Calculated properties

When the reaction P=O + HCl → P(Cl)-OH of one molecule with one P=O bond in borophosphosilicate glass with three B and two P to 14 Si (modelled as Si28B6P4O75) (at one 1.45 Å bond picked for a low transition state, with the attacked P bonded to 4 O, and the double bond's O to 1 P) is calculated with transition-state theory on r2SCAN+rVV10 (remark: not checked against measurements; the glass is a bond-switching model; the highest of 2 saddles; no tunnelling or back reaction), the log10 of the frequency factor in s⁻¹ at 900 °C, zero-point term included is 11.7.

We ran PW6B95-D3(BJ)//ωB97X-D3(BJ) on the product complex of the gas-phase protolysis Ir(Me-amd)(CO)2 + HCl → IrCl(CO)2 + HMe-amd (singlet; HMe-amd: N,N'-dimethylacetamidine, Me-amd: N,N'-dimethylacetamidinate) (remark: not checked against measurements) and found that its enthalpy relative to the separated reactants at 298 K is -124.6 kJ/mol.

When an O atom (bonded to C; O-C 1.17 Å; one of 3 alike) of intact adsorbed W(CO)6 on bare GaN(10-10) (coverage 1.01 per nm²) is calculated with HSE06 ΔSCF on r2SCAN+rVV10 geometries (remark: its lab check passed, but had no case like this; at best metastable, as a reacted form is lower), the O 1s core-level binding energy (CLBE, from the surface's pre-adsorption vacuum level, aligned to one measured peak) is 538.48 eV.

When gaseous NbBr4 (name: niobium tetrabromide) is calculated with binary-encounter-Bethe (BEB) theory on G0W0 levels//ωB97X-D3(BJ) (remark: not checked against measurements), the Maxwellian electron-impact ionization rate coefficient at Te = 2 eV is 7.7e-16 m³/s, the Maxwellian electron-impact ionization rate coefficient at Te = 3 eV is 6.1e-15 m³/s, the Maxwellian electron-impact ionization rate coefficient at Te = 5 eV is 3.7e-14 m³/s and the Maxwellian electron-impact ionization rate coefficient at Te = 10 eV is 1.8e-13 m³/s.